The etch step F2(g) → F (on a further Ge) + F (on the site's own Ge), with none of the surface's bonds parted (the first reaction of F2 near the Ge-Si dimer bond of (*Ge)2(*SiF)GeF) on Si0.5Ge0.5(100)-(2×1) slab with every dimer atom bonded to a single F (1.22 nm² supercell) was studied in HSE06-D3(BJ)//r2SCAN+rVV10 (remark: not checked against measurements; one random arrangement of the alloy), where its ΔE_ads before reaction (negative if bound) equals 0.00 eV.